First-principles data

* w-AlN, Be-Si pair (Be_Al–Si_Al), charge +1, spin 1/2, about Cs symmetry, nucleus: N with 3 Al at 1.89 Å, with the most spin: r²SCAN on HSE06 geometries (remark: in a test radical the isotropic part was over 25% off the all-electron value) ¹⁴N Fermi contact hyperfine constant 42.6 MHz, ¹⁴N anisotropic hyperfine constant b (A∥ = a + 2b) 34.3 MHz
* B1 N1 (F-43m), Be-H pair (Be_B–H_i), charge -1, spin 1/2, about C3v symmetry, nucleus: N with 3 B at 1.51 to 1.54 Å and 1 Be at 1.68 Å, 1.84 Å from the atom with the most spin, mean of 3 alike: DD-PBE0 on HSE06 geometries (remark: this charge is never the stable one) ¹⁴N Fermi contact hyperfine constant 27.3 MHz, ¹⁴N anisotropic hyperfine constant b (A∥ = a + 2b) 3.41 MHz, ¹⁴N quadrupole coupling constant e²qQ/h -1.89 MHz, Voronoi atomic spin population ρ 0.060 electrons
* A-La2O3, N-Si pair (N_O–Si_La), charge +3, spin 1/2, on the O site with 4 La at a mean 2.39 Å, about C1 symmetry, nucleus: N with 1 O at 1.36 Å, 1 Si at 1.82 Å and 2 La at 2.71 to 3.01 Å, part of the defect and with the most spin: HSE06 ¹⁴N Fermi contact hyperfine constant 28.6 MHz, ¹⁴N anisotropic hyperfine constant b (A∥ = a + 2b) 33.5 MHz, ¹⁴N quadrupole coupling constant e²qQ/h -5.13 MHz, EFG asymmetry parameter η 0.72, Voronoi atomic spin population ρ 0.646 electrons, s contribution to the site's PAW-sphere spin magnetisation 0.018 electrons
* wurtzite GaN, Ca-F pair (Ca_Ga–F_N), charge 0, spin 1/2, about C1 symmetry, nucleus: N with 4 Ga at 1.93 to 1.96 Å, 1.96 Å from the atom with the most spin, the higher in isotropic coupling's size of 2 such: r²SCAN on HSE06 geometries (remark: this charge is never the stable one; in a test radical the isotropic part was over 25% off the all-electron value) ¹⁴N Fermi contact hyperfine constant 42.9 MHz, ¹⁴N anisotropic hyperfine constant b (A∥ = a + 2b) 4.37 MHz
* beta-Si3N4, Pd substitutional on Si, charge 0, spin 1, about C1 symmetry, nucleus: N with 2 Si at 1.68 to 1.69 Å and 1 Pd at 2.05 Å, 2.05 Å from the atom with the most spin: r²SCAN on HSE06 geometries (remark: the ground state is unsure; in a test radical the isotropic part was over 25% off the all-electron value) ¹⁴N Fermi contact hyperfine constant 23.4 MHz, ¹⁴N anisotropic hyperfine constant b (A∥ = a + 2b) 6.46 MHz